CdRb2Cl2Br2(100) slab (space group I4/mmm, tetragonal), 10.4 Å thick | HSE06 | surface formation energy 0.15 J/m2
ordered ZnSe0.75Te0.25 (space group Amm2, orthorhombic) | DD-RSH-CAM | calculated max. energy gap near EF 2.212 eV | calculated energy gap between occupied and unoccupied states 2.212 eV
MoW6Ta5 (space group Immm, orthorhombic) | EAM (force field) | modulus of rigidity (Hill average) 110.3 GPa | Hill Young's modulus EH 288.5 GPa | ν (Hill average) 0.308 | longitudinal acoustic velocity (polycrystalline average) 4.761 km/s | polycrystalline shear wave velocity 2.508 km/s | Debye temperature (elastic) 327.3 K
Mg3TiCo3Rh (space group I212121) | MACE-MPA-0 (machine-learned potential) | polycrystalline shear wave velocity 2.926 km/s | Debye temperature (elastic) 403.9 K
InSnI3 (space group R-3), (11-20) surface, 8.0 Å film | MACE-MPA-0 (machine-learned potential) | surface formation energy 0.08 J/m2
FePtCu2 (space group I-4m2), (100) surface, 3.7 Å film | HSE06 | net magnetic moment μ 0.97 μB per atom
ordered In4GeSb2Se0.5S0.5 (space group Amm2, orthorhombic) | r2SCAN | heat of formation -0.27 eV per atom
Y4CNSe2 (space group P2/m, monoclinic), B replacing N, substitution level 1/4 | HSE06 | near-Fermi-level density of states (DOS, window half-width ≈ 0.4 eV) 0.150 states/eV per atom
Ir2Mo5Nb (space group P-4m2, tetragonal) | r2SCAN | near-Fermi-level density of states (DOS, window half-width ≈ 0.4 eV) 1.020 states/eV per atom
MnRuRh2Ga2 (space group Cm) | r2SCAN | Rh–neighbour distance averaged over the 8 closest atoms 2.607 Å | Ru–neighbour distance averaged over the 8 closest atoms 2.595 Å
orthorhombic GaLaO3, Co replacing Ga, substitution level 1/8 | r2SCAN+rVV10 (remark: doubtful: it includes the strain energy of another functional's geometry) | substitution energy 2.55 eV
Si2Te3 (space group P-31m, trigonal) | r2SCAN+rVV10 | near-Fermi-level density of states (DOS, window half-width ≈ 0.4 eV) 0.294 states/eV per atom
CaMg2Rh (space group Cmcm), neutral Ca vacancy, 32-atom cell | rev-vdW-DF2 | near-Fermi-level density of states (DOS, window half-width ≈ 0.4 eV) 0.477 states/eV per atom
PtVS2Se2 (space group C2/m, monoclinic), isolated sheet, number of layers: 2 | HSE06+D3(BJ) (remark: doubtful: this k-mesh is coarse for a metal) | WF 5.84 eV
GaIrO4 (space group I4_1md, tetragonal) | HSE06 | calculated VBM–CBM gap 0.00 eV
HgAlBSnO6 (space group R3, rhombohedral) | r2SCAN | K0 110 GPa
Hg2CdS3 (space group Cc, monoclinic) | Stillinger-Weber (force field) | atomic volume 25.0 Å3/atom
ZrIn2, (001) film, about 14 Å thick, with Al for the outermost In | r2SCAN | near-Fermi-level density of states (DOS, window half-width ≈ 0.2 eV) 0.372 states/eV per atom
Zr3Te2 (space group I4/mmm), Se substituting for Te, 1 in 10 | BEEF-vdW | substitution energy -0.75 eV
Zr4BN2 (space group P2_1/m, monoclinic) | r2SCAN | unit cell dimension a 3.325 Å | cell length b 11.18 Å | lattice parameter c 5.620 Å
BiSn2Ga2(101) slab (space group I4/mmm, tetragonal), 11.2 Å thick | WC | WF 4.15 eV
ordered Sc0.6Ga0.4N, (001) thin film, thickness ≈ 8 Å, indexed as {110} in the underlying cubic cell, P substituted for the outermost N | HSE06 | calculated VBM–CBM gap 0.00 eV
AuNb3 (space group Pm-3n, cubic), Zn replacing Nb, substitution level 1/24 | PBEsol | substitution energy 0.29 eV
Ni2Ba3O6(101) slab (space group I4/mmm, tetragonal), 11.4 Å thick | BEEF-vdW | near-Fermi-level density of states (DOS, window half-width ≈ 0.2 eV) 0.499 states/eV per atom | spin polarization around the Fermi energy -9.15 % | largest on-site spin moment 1.494 μ_B